With hybrid DFT (HSE06), we obtain for KSrSb (space group P63/mmc, #194) a calculated VBM–CBM gap of 1.07 eV.